DFT-r2SCAN run on Ti₈Pd₃Ag (P4/mmm) finished: plasma frequency = 3.83 eV, rms Fermi velocity = 3.90 ×10⁵ m/s, resistivity times mean free path = 13.8 ×10⁻¹⁶ Ω m², lowest plasma frequency = 2.79 eV, highest plasma frequency = 4.26 eV, resistivity times mean free path along best axis = 11.1 ×10⁻¹⁶ Ω m²
DFT-r2SCAN run on ScZr₂Cu₄Si₄ (Immm) finished: electrons per atom (filled shells, Si 3p) = 3.3, band centre from the Fermi level (filled shells, Si 3p) = -3.86 eV
DFT-r2SCAN run on Sc₂Pt₂Ga (C2/c) finished: resistivity times mean free path along worst axis = 31.4 ×10⁻¹⁶ Ω m²
DFT-r2SCAN run on Hf₃RuAl₃Si₂ (P6̄2m) finished: field gradient Vzz (Hf) = 12.6 ×10²¹ V/m², field gradient's asymmetry (Hf) = 0.29, quadrupole coupling size (Hf) = 1029 MHz, highest NQR line (Hf) = 219 MHz, field gradient Vzz (Ru) = 1.11 ×10²¹ V/m², field gradient's asymmetry (Ru) = 0.00
DFT-r2SCAN run on Ta4NiGa (I422) finished: interband ε2 (3 eV) = 18, interband ε2 (5 eV) = 11
DFT-r2SCAN run on RhPd5Zn6 (Cmmm) finished: formation energy = -0.59 eV/atom
DFT-r2SCAN run on CoSbTe (Pmn2₁) finished: field gradient Vzz (Co) = -1.13 ×10²¹ V/m², field gradient's asymmetry (Co) = 0.94, quadrupole coupling size (Co) = 11.5 MHz, highest NQR line (Co) = 2.24 MHz, field gradient Vzz (Sb) = 30.0 ×10²¹ V/m², field gradient's asymmetry (Sb) = 0.10
DFT-r2SCAN run on Ru6Ga5Al (Cmmm) finished: electrons per atom (filled shells, Al 3p) = 1.9, band centre from the Fermi level (filled shells, Al 3p) = -3.94 eV
DFT-r2SCAN run on NdMg₂Cu₉ (P6₃/mmc) finished: volume = 14.5 Å³/atom
DFT-r2SCAN run on KTa(AsO₄)₂ (C2/m) finished: hole mass (at 19° from [10−1]) = 3.5 m_e, hole mass (along b) = 4.7 m_e, hole mass (at 15° from [101]) = 15 m_e
r²SCAN+rVV10 run on palladium dioxide (PdO₂) (P3̄m1) finished: electron effective mass = 0.81 m_e
DFT-r2SCAN run on Ni5Pt (P-62m) finished: states at Fermi level with spin-orbit coupling = 1.39 per eV per atom, cohesive energy with spin-orbit coupling = 4.67 eV/atom
r²SCAN+rVV10 run on C14H28CoN2O16P4 (P-1) finished: mean Bader basin volume (N) = 12.6 Å³, mean Bader basin volume (H) = 4.2 Å³, mean Bader basin volume (Co) = 9.2 Å³, mean Bader basin volume (C) = 10.8 Å³, mean Bader basin volume (P) = 2.9 Å³, mean Bader basin volume (O) = 16.8 Å³
r²SCAN+rVV10 run on Y₃Ru₂ (I4/mmm) finished: shear modulus = 36.7 GPa, Young's modulus = 95.3 GPa, Poisson ratio = 0.30, density = 6.93 g/cm³, hydrostatic bulk modulus = 75.3 GPa, universal anisotropy index = 0.92
r²SCAN shifted to the HSE06 gap run on GdMgCuAs2 (P3m1) finished: refractive index at 589 nm (across c) = 4.60, refractive index at 589 nm (along c) = 4.72
DFT-HSE06 run on Cs4Mn3SnCl12 (Im-3m) finished: sizes of the largest moments within atomic spheres (Mn) = 4.44 μB